DFT results

Formula  Symmetry  Case  Theory  Remark  Conduction band minimum below the vacuum level [eV]  measured
NaBiS2(11-20)  R-3m  d_slab = 4.1 Å  r²SCAN  -  2.43  -
BiSb3Se2Te4  Cm  2D slab, 2L  r²SCAN  doubtful  4.37  -
SnSi2Ge3  P3m1  (11-20) surface, 8.0 Å film, hydrogen-capped  GGA-PBE  -  3.33  -
SiO2(010)  Cc  d_slab = 13.2 Å  HSE06@PBE  -  4.41  SiO2 (amorphous): electron affinity = 0.9 eV (298 K)
GaN  -  (10-10) thin film, thickness ~8 Å, Al replacing the outermost Ga atoms  PBE0@PBE  -  2.97  -
Bi4Te3Se3  -  2D slab  PBE+D3(BJ)  -  4.77  -
MgZnSe2  P3m1  (11-20) surface, 6.1 Å film  GGA-PBEsol  -  3.48  -
wurtzite GaP(11-20)  P6_3mc  d_slab = 5.8 Å  revPBE  -  4.38  GaP (F-43m): electron affinity = 3.75 eV
Mg2AsI(11-20)  R3m  d_slab = 4.4 Å  HSE06@PBE  -  3.10  -
MgZn3O4(11-20)  P3m1  d_slab = 4.9 Å  r²SCAN  -  3.68  -
Ga2AlP2Sb(11-20)  P3m1  d_slab = 4.1 Å  GGA-PBE  -  3.67  -
Al3InAsSb3(11-20)  R3m  d_slab = 17.3 Å  GGA-PBEsol  -  4.26  -